Simulation summary

monoclinic HfO2, F–Lu complex (F_O–Lu_Hf), charge -1, spin 1/2, on the O site with 3 Hf at a mean 2.08 Å, about C1 symmetry, nucleus: Hf with 7 O at 2.07 to 2.25 Å, 3.2 Å from the atom with the most spin / PBEsol on HSE06 geometries (remark: hardly checked against measurements for such a metal; the orbital term is left out, and may be large; the isotropic part lacks core polarization) / isotropic hyperfine coupling constant of ¹⁷⁷Hf -10.5 MHz / dipolar ¹⁷⁷Hf hyperfine coupling constant T (A∥ = a_iso + 2T) 5.53 MHz